Computed values

P63/mmc Zr(10-10) on I222 Ag2BaSnSe4(010); r2SCAN+rVV10 with HSE06 band edges (remark: this method failed a lab check: a barrier's change between two metals on one substrate); n-type Schottky barrier: 0.29 eV; p-type Schottky barrier: 0.58 eV
Cu₃Au(111) bonded to ZrSi₂(001); r2SCAN+rVV10 (remark: this method failed its lab check); work of separation: 2.74 J m-2; work of adhesion (limited to the metal's work of cohesion): 2.74 J m-2; angle of contact: 47 °
YGe(010) contact on CuBSe₂(110); r2SCAN+rVV10 with HSE06 band edges (remark: this method failed a lab check: a barrier's change between two metals on one substrate); n-type Schottky barrier: 1.56 eV; p-type Schottky barrier: 0.79 eV
Pb(001) bonded to rock salt-structured TaN(001); r2SCAN+rVV10; metal–substrate distance: 2.68 Å
Mo₂C(010) deposited on YIr₂(111); r2SCAN+rVV10; work of separation: 4.12 J m-2; shortest nearest-neighbour distance across the interface: 2.07 Å; ΔΦ (Mo₂C relative to YIr₂): 0.21 eV
junction between AgTaO₃ and BiGaO₃, coherently strained to (001)-oriented SrTiO₃; a dielectric-dependent hybrid + spin-orbit coupling (remark: this method failed a lab check: barrier for electrons); barrier height for electrons going from AgTaO₃ to BiGaO₃: 0.112 eV
MgTa₂O₆(100)/GeSe(100) heterostructure; r2SCAN+rVV10 with HSE06 band edges; barrier height for holes going from MgTa₂O₆ to GeSe: -3.95 eV; barrier height for electrons going from GeSe to MgTa₂O₆: -0.84 eV
NbPd₃/SiGe(100) Schottky junction; r2SCAN with HSE06 band edges (remark: this method failed its lab check); n-type Schottky barrier: 0.61 eV; p-type Schottky barrier: 0.42 eV
crystalline Zr3ScN4 on amorphous ZrO2 with 2 O/nm² between them; r2SCAN (remark: a learned potential made the glass); metal work function after separation from the dielectric: 4.653 eV; unrelaxed work of separation: 4.246 J m-2
C2/m NbAs2(20-1) on Pm-3m TmMg(100); r2SCAN+rVV10; work of separation: 3.21 J m-2; shortest nearest-neighbour distance across the interface: 2.58 Å; ΔΦ (NbAs₂ relative to TmMg): 2.11 eV
TaSi₂/Si(100) Schottky junction, with interfacial S; r2SCAN with HSE06 band edges (remark: this method failed its lab check); n-type Schottky barrier: 0.53 eV; p-type Schottky barrier: 0.58 eV
junction between SrHf₀.₅Ti₀.₅O₃ and SrZrO₃, coherently strained to (001)-oriented KTaO₃; a dielectric-dependent hybrid + spin-orbit coupling (remark: this method failed a lab check: barrier for electrons); barrier height for electrons going from SrHf₀.₅Ti₀.₅O₃ to SrZrO₃: 0.878 eV
Lu₅Si₃/4H-SiC(0001̄) Schottky junction; r2SCAN with HSE06 band edges (remark: this method failed its lab check); n-type Schottky barrier: 0.85 eV; p-type Schottky barrier: 2.29 eV
BiScO3/BaGeO3 on BiScO3(001); a dielectric-dependent hybrid + spin-orbit coupling; barrier height for holes going from BiScO₃ to BaGeO₃: 0.757 eV; computed bandgap of BiScO₃: 3.488 eV; computed bandgap of BaGeO₃: 1.899 eV
TiNi₂Ga/AlGaN₂(0001) Schottky junction; r2SCAN with HSE06 band edges (remark: this method failed its lab check); n-type Schottky barrier: 1.66 eV; p-type Schottky barrier: 2.52 eV
Cu₃Sn(001) deposited on SrZn₂P₂(101̄1); r2SCAN+rVV10; shortest nearest-neighbour distance across the interface: 2.49 Å; interface dipole Δ: 0.86 eV